DFT results

Compound & Symmetry & Theory & Remark & Highest Γ-point phonon frequency [1/cm] \\
\hline
BiGaO2S & #99 & vdW-DF2 & without LO-TO splitting & 455 \\
Lu2InSn3O6 & #12 & r2SCAN & without LO-TO splitting & 564 \\